Relaxed structures from a DFT study of Zn on In's site next to Zr on In's site in In2O3 (Ia-3); on the In site with 6 O at a mean 2.19 Å and the In site with 6 O at a mean 2.19 Å

They can include metastable forms, forms that only their symmetry keeps from distorting, and reference structures, such as a clean host or a free molecule. Many lattices were held, and may come from another functional. Learned potentials proposed many of the starting structures, and made any amorphous part.

A supercell with the defect (62 In, 96 O, 1 Zn and 1 Zr atoms, charge +1, net moment 1 μB), relaxed in HSE06:
160
Lattice="0 -10.157 -10.157 0 -10.157 10.157 -10.157 0 10.157" pbc="T T T"
In -2.193 -10.151 -7.613
O -0.971 -11.576 -6.425
O -1.419 -8.812 -6.054
In -2.537 -12.359 -5.084
In 0 -10.157 -5.077
O -1.424 -13.896 -4.11
O -3.685 -8.811 -4.101
O -4.112 -11.582 -3.739
O -1.348 -11.132 -3.66
O -0.978 -6.505 -3.732
In -2.191 -15.237 -2.538
In -2.884 -10.161 -2.541
In -2.192 -5.088 -2.539
In -0.011 -17.761 -2.199
In -5.061 -12.703 -2.201
O -6.454 -11.068 -1.467
O -3.733 -14.267 -1.423
O -1.342 -9.189 -1.423
O -0.959 -13.83 -1.342
O -4.102 -8.732 -1.345
O -0.969 -3.658 -1.334
O -1.43 -16.584 -0.966
O -3.684 -11.497 -0.971
O -1.417 -6.421 -0.968
In -5.076 -15.231 0.003
In -2.533 -13.047 -0.008
In -7.614 -12.359 0.025
In -5.095 -10.113 -0.01
In -2.524 -7.967 -0.004
In -2.538 -2.879 0.001
In -0.01 -0.003 0.009
O -3.662 -16.574 0.977
O -1.423 -11.504 0.962
O -6.507 -8.688 0.96
O -3.665 -6.439 0.964
O -1.417 -1.341 0.97
O -0.96 -18.883 1.332
O -4.113 -13.801 1.342
O -6.055 -11.53 1.32
O -0.966 -8.742 1.345
O -4.111 -3.678 1.326
O -1.334 -14.283 1.414
O -8.812 -11.114 1.404
O -3.72 -9.208 1.409
O -1.344 -4.105 1.421
O -6.308 -5.915 1.627
In -0.012 -12.694 2.179
In -5.023 -7.678 2.213
In -0.001 -2.541 2.202
In -2.885 -15.232 2.54
In -2.187 -10.168 2.535
In -7.276 -10.11 2.517
In -2.881 -5.084 2.534
In -5.085 -12.686 2.88
In -10.136 -7.615 2.863
In -0.002 -7.613 2.879
In -5.075 -2.551 2.868
O -1.34 -16.209 3.649
O -6.425 -4.147 3.61
O -4.115 -16.658 3.743
O -6.419 -14.267 3.663
O -9.184 -13.815 3.738
O -0.966 -11.581 3.738
O -3.733 -11.126 3.655
O -8.811 -9.178 3.659
O -6.043 -8.742 3.741
O -4.097 -6.511 3.73
O -1.341 -6.049 3.655
O -3.736 -0.979 3.651
O -3.66 -13.893 4.107
O -6.505 -11.499 4.089
O -1.422 -8.812 4.104
O -8.757 -6.414 4.132
O -3.668 -3.74 4.099
In -2.546 -17.439 5.074
In -10.156 -15.233 5.08
In -5.081 -15.237 5.091
In -0.021 -15.239 5.09
In -7.613 -13.044 5.086
In -2.545 -12.356 5.073
In -5.083 -10.165 5.083
In -0.017 -10.148 5.062
In -7.62 -7.962 5.085
In -2.538 -7.274 5.081
In -5.077 -5.092 5.069
In -7.614 -2.886 5.08
In -5.067 -0.008 5.072
O -6.503 -6.418 6.047
O -6.497 -16.616 6.082
O -1.429 -13.893 6.054
O -8.735 -11.504 6.05
O -3.653 -8.819 6.051
O -6.056 -13.836 6.436
O -4.099 -11.582 6.421
O -9.185 -8.738 6.423
O -0.972 -6.507 6.414
O -6.052 -3.657 6.406
O -6.455 -19.401 6.545
O -3.739 -16.211 6.51
O -8.81 -14.277 6.51
O -1.319 -11.131 6.499
O -6.42 -9.185 6.502
O -3.736 -6.048 6.498
O -8.816 -4.076 6.498
In -5.082 -17.758 7.31
In -10.154 -12.702 7.276
In -0.021 -12.715 7.282
In -5.076 -7.616 7.275
In -7.961 -10.16 7.618
In -2.88 -10.157 7.617
In -7.273 -5.073 7.615
In -7.295 -15.266 7.66
In -5.086 -12.693 7.956
In -10.151 -7.619 7.962
O -8.827 -16.274 8.73
O -3.72 -14.252 8.714
O -6.418 -11.128 8.738
O -1.323 -9.19 8.731
O -8.811 -6.037 8.731
O -9.182 -11.58 8.816
O -4.101 -8.733 8.815
O -6.048 -6.483 8.811
O -9.154 -1.428 8.788
O -6.081 -16.671 8.888
O -8.686 -19.068 9.102
O -6.494 -13.898 9.198
O -3.653 -11.498 9.184
O -8.731 -8.808 9.187
O -6.491 -3.697 9.176
Zn -7.687 -17.553 10.048
In -5.035 -15.247 10.093
In -10.121 -15.276 10.152
In -7.613 -12.354 10.159
In -10.151 -10.158 10.153
In -5.073 -10.154 10.159
In -2.545 -7.957 10.16
In -7.614 -7.269 10.157
In -10.155 -5.081 10.164
O -8.745 -13.889 11.133
O -6.496 -8.81 11.138
O -8.735 -3.731 11.133
O -9.074 -16.686 11.483
O -6.046 -11.576 11.503
O -9.184 -6.497 11.5
O -8.813 -11.128 11.58
O -3.73 -9.183 11.582
O -6.423 -6.043 11.576
In -5.078 -7.615 12.356
In -8.066 -15.218 12.724
In -7.274 -10.163 12.694
In -7.96 -5.077 12.7
O -8.813 -9.192 13.826
O -9.203 -13.782 13.918
O -6.052 -8.747 13.911
O -6.504 -11.52 14.268
O -8.734 -6.423 14.264
In -7.614 -7.951 15.216
O -8.68 -11.44 16.269
O -9.16 -8.749 16.591
Zr -7.972 -10.154 17.777
